Formula, Symmetry, measured, Functional, Remark, Result
cubic SbO₂, Fm-3m, "SbO2 (cervantite, Pna21): density = 6.5 g/cm³", DFT-PBEsol, -, crystallographic density Dx 7.110 g/cc; nearest-neighbor distance averaged over all atoms 2.268 Å; a 5.237 Å; min. NN distance for Sb 2.268 Å
NbReS2Se2, P-6m2, -, PET-OMat-S (machine-learned potential), doubtful: it includes the strain energy of another functional's geometry, heat of formation -0.58 eV per atom
tetragonal Cr₂CoSr₂O₆, I4/mmm, -, DFT (r2SCAN), -, "calculated gap between occupied and unoccupied bands at the sampled k-points (may overestimate the band gap, reported as 0 below 0.1 eV) 0.00 eV"
orthorhombic Sn₂Cs₂Br₃I₃, Cmmm, -, SevenNet-l3i5+D3(BJ) (machine-learned potential), -, V/N 42.7 Å3/atom